Calculated properties

Calculations on the Hf–Hg pair (neutral atoms, isolated) (zero of energy at infinitely separated atoms, lowest electronic state obtained) with scalar-relativistic MP2 (remark: not checked against measurements) yield a potential energy of interaction with the atoms 0.9 Å apart of 510.7 eV and a potential energy of interaction with the atoms 1 Å apart of 312.8 eV.
Calculations on the Ta–Hg pair (neutral atoms, isolated) (zero of energy at infinitely separated atoms, lowest electronic state obtained) with scalar-relativistic r²SCAN (remark: not checked against measurements) yield a potential energy of interaction with the atoms 1 Å apart of 320.3 eV and a potential energy of interaction with the atoms 1.1 Å apart of 201.4 eV.
With scalar-relativistic PBE0, we obtain for the Hf–Tl pair (neutral atoms, isolated) (zero of energy at infinitely separated atoms, lowest electronic state obtained) (remark: not checked against measurements) a potential energy of interaction with the atoms 1 Å apart of 325.6 eV and a potential energy of interaction with the atoms 1.1 Å apart of 207.3 eV.